DFT results

We ran PBE0-D3(BJ)//ωB97X-D3(BJ) on the gas-phase dissociative electron attachment e⁻ + GaCl2(dmae) → GaCl2⁻ + dmae (dmae: 2-dimethylaminoethoxo) (remark: not checked against measurements) and found that its 0 K thermochemical threshold energy is 1.52 eV.
When dissociative electron ionisation of an isolated SeO$_2$Br$_2$ molecule giving neutral SeO$_2$Br, Br⁺ and 2 outgoing electrons is calculated with PBE0-D3(BJ)//ωB97X-D3(BJ) (remark: not checked against measurements), the 0 K thermochemical threshold energy is 13.24 eV.
When dissociative electron ionisation of an isolated GeOCl$_2$ molecule into GeOCl⁺, atomic chlorine and 2 outgoing electrons is calculated with B2GP-PLYP-D3(BJ)//ωB97X-D3(BJ) (remark: not checked against measurements), the 0 K thermochemical threshold energy is 12.67 eV.
We ran ωB97M-V//ωB97X-D3(BJ) on dissociative electron capture by gaseous CF$_3$CH$_2$OCF$_2$CHF$_2$ to give CHF$_2$CF$_2$OCHCF$_3$⁻ and atomic hydrogen (parent molecule: 1,1,2,2-tetrafluoroethyl 2,2,2-trifluoroethyl ether) (remark: not checked against measurements) and found that its 0 K thermochemical threshold energy is 2.04 eV.